monoclinic ZrCu in Cm, -0.75% biaxial strain parallel to (001); DFT (PBE); a 6.477 Å; lattice constant b 8.224 Å; lattice parameter c 5.480 Å; density 7.339 g/cc; average nearest-neighbor distance 2.654 Å; d_min(Zr–first shell) 2.730 Å [measured: unstrained ZrCu (amorphous): density = 7.3 g/cm³ (melt-spun metallic glass ribbon)]
rhombohedral Sn5Ge4Pb in R3m; DFT (PBE); electronic density of states near the Fermi level (within about 0.2 eV) 0.144 states/eV per atom